Calculated properties

crystal & system & method & remark & net Bader charge per area of the O [e/nm²] \\
\hline
the fcc Cu(111) / 28.6 O atoms per nm² / fcc Cu(111) junction & listed from the bottom up, close-packed rows parallel, the two leads twinned & r²SCAN & an idealized interface; a lower structure may exist & -32.5 \\